Calculated properties

According to DFT (PBEsol), alpha-gallium oxide (#167) has a ΔHf of -1.96 eV/atom. Experiment gives Ga2O3 (monoclinic, C2/m) a formation enthalpy of -1089.1 kJ/mol (298 K).
At the r2SCAN+rVV10 level, W₂N₃I₃ (#6) (remark: doubtful) shows an electronic density of states near the Fermi level (within about 0.2 eV) of 0.316 states/eV per atom.
According to DFT (PBEsol), the strontium ruthenium bismuth oxide Sr₂RuBiO₆ (#225) has a magnetic moment of 0.30 μB/atom.
According to hybrid DFT (HSE06), Mg3Y2CuAu (P1) has a calculated energy gap of 0.00 eV.